SCAN gives RhCoAl2 (P4/mmm, no. 123) (uniaxial strain ∥ [100]: -1.5%) a DOS within ~0.2 eV of EF of 0.335 states/eV per atom and a mean carrier speed at the Fermi energy of 3.710 10⁵ m/s.

PBE+D3 gives AgCuO (Cmme, no. 67) a mean atomic volume of 15.7 A^3/atom.